First-principles data

[DFT (r2SCAN)] 4H-SiC, gold interstitial, 4H structure, net charge +1 (remark: its structure depends on the supercell's size): distance from Au to C (the nearest C) = 1.94 Å, distance from Au to C (the 2nd nearest C) = 2.05 Å, distance from Au to Si (the nearest Si) = 2.13 Å